Computed values

| compound | space group | system | functional | remark | result |
|---|---|---|---|---|---|
| SiO2 on the polar faces of 4H-SiC | - | O atom (bonded to 1 C at 1.39 Å and 1 Si at 1.64 Å with an angle of 104°; bonded to the added C; 2.0 Å into the amorphous SiO2 from the interface at the C face (000-1) of 4H-SiC) at interstitial C (charge -1; spin moment 1 μB; 1.8 Å into the amorphous SiO2 from the interface at the C face (000-1) of 4H-SiC) in a stack | r2SCAN ΔSCF on HSE06 geometries | atoms' shifts narrowly missed their lab check; one small model of the interface; the mean of any spin-split line | O 1s core-level shift (CLS) referenced to the same atom in the defect-free cell -0.76 eV |
| ordinary Ge–Ge bond in the vicinity of the interface of nitrided GeO2 with (001) germanium | - | 1.1 Å into the Ge from interface 2, total charge 0, reaction: among the atoms of Ge-Ge + HF, a step that breaks Ge-Ge and F-H and forms Ge-H, Ge-H and Ge-F | HSE06 | one path at one site in one model; not checked against measurements | IS energy referenced to the separated reactants, neutral site and gas-phase HF 0.19 eV; E_FS relative to neutral site + HF(g) 0.95 eV |
| metallic rhodium | Fm-3m, no. 225 | Ar–vacancy complex, Ar next to 12 Rh, including the vacancy's formation, Ar taken from Ar gas | r2SCAN+rVV10 on rescaled r2SCAN geometries | not checked against measurements | solution energy without ZPE correction 7.06 eV; impurity solution energy after r2SCAN zero-point correction 7.09 eV |
| a-Si3N4 with 4.3 NH2/nm² and 4.3 NH/nm² | - | inhibitor layer of hexafluoroacetylacetone (enol) (bound by Hhfac + NH2* → C5HO2F6* + NH3), 1.16 nm² cell, 0.9 molecules per nm² | r2SCAN+rVV10 | one patch of a glass that a learned potential made; the slab has a lower form | fraction of surface area covered by the molecules' vdW spheres 0.35; maximum pinhole diameter 6.3 Å; ⟨z_top⟩ of the adsorbed molecules relative to the surface 3.8 Å |